Simulation summary

DFT-PBEsol predicts that hexagonal HgS (P6_3mc) ((10-10) biaxial strain, ε∥ = -1.5%, ε⊥ = 0) has an energy relative to the unstrained cell of 5.000 meV/atom and a mean in-plane stress, positive in tension of -2.093 GPa.

SevenNet-l3i5 (machine-learned potential) predicts that orthorhombic ordered Sn0.5Si0.5O2 (Cmmm) ((001) biaxial strain, ε∥ = -3%, ε⊥ = 0) has an energy relative to the unstrained cell of 26.75 meV/atom and a mean in-plane stress, positive in tension of -14.46 GPa.

DFT-PBE predicts that Al7PAs6 (R3m) (+1.2% uniaxial strain along [0001]) has an energy relative to the unstrained cell of 1.261 meV/atom and a uniaxial stress, positive in tension of 1.478 GPa.

DFT-PBEsol gives monoclinic SnAg2Au3 (C2/m) ((001) biaxial strain, ε∥ = +2.4%, ε⊥ = 0) (remark: doubtful) an energy relative to the unstrained cell of 17.32 meV/atom.

PBE+D3(BJ) gives In5Sb4Bi (R3m) (+1.6% biaxial strain in the (0001) plane) an energy relative to the unstrained cell of 4.841 meV/atom and a mean in-plane stress, positive in tension of 1.225 GPa.

DFT-r2SCAN predicts that orthorhombic AlCuNb2 (Pmmm) (under biaxial strain of +2% in the (001) plane) (remark: doubtful) has an energy relative to the unstrained cell of 10.05 meV/atom.

MACE-MPA-0 (machine-learned potential) gives brookite TiO2 (under biaxial strain of -1.2% in the (001) plane) an energy relative to the unstrained cell of 2.882 meV/atom and a mean in-plane stress, positive in tension of -3.517 GPa.

PET-OMat-S (machine-learned potential) gives tetragonal Zn2Mg6CN (P4/mmm) (under biaxial strain of +0.8% in the (100) plane) an energy relative to the unstrained cell of 0.885 meV/atom and a mean in-plane stress, positive in tension of 1.054 GPa.

DFT-PBEsol gives trigonal ordered Sn0.25Si0.75 (P3m1) (+0.8% uniaxial strain parallel to [11-20]) (remark: doubtful: it includes the strain energy of another functional's geometry) an energy relative to the unstrained cell of -0.199 meV/atom.

DFT-PBEsol gives orthorhombic Ta2CS (Amm2) (under biaxial strain of +1.6% in the (001) plane) an energy relative to the unstrained cell of 4.498 meV/atom and a mean in-plane stress, positive in tension of 3.236 GPa.

DFT (LDA) gives trigonal ordered Ge0.625Si0.375 (P3m1) (-2.4% uniaxial strain parallel to [11-20]) an energy relative to the unstrained cell of 6.135 meV/atom and a uniaxial stress, positive in tension of -3.836 GPa.

PET-MAD-S 1.6 (machine-learned potential) gives rhombohedral GeSe (R3m) (under biaxial strain of -1% in the (0001) plane) (remark: doubtful: it relaxed to a cell whose proportions differ from the given one's by over 8%) an energy relative to the unstrained cell of 0.525 meV/atom and a mean in-plane stress, positive in tension of -0.409 GPa.

DFT-r2SCAN gives a sheet of Sn2PtS4Se2 (+0.8% biaxial strain in its plane) an energy relative to the unstrained cell of 1.557 meV/atom and a mean in-plane stress, positive in tension of 0.780 N/m.

LAK gives a 2D form of MoSeTe (strained +1.5% along both in-plane axes) an energy relative to the unstrained cell of 5.539 meV/atom and a mean in-plane stress, positive in tension of 1.653 N/m.

DFT (LDA) predicts that trigonal ordered MgSe0.25Te0.75 (P3m1) (under biaxial strain of -1.5% in the (0001) plane) has an energy relative to the unstrained cell of 2.878 meV/atom and a mean in-plane stress, positive in tension of -0.999 GPa.

PET-OMat-S (machine-learned potential) gives a 2D form of MoW3S7Te (strained -1.2% along both in-plane axes) an energy relative to the unstrained cell of 4.030 meV/atom and a mean in-plane stress, positive in tension of -1.834 N/m.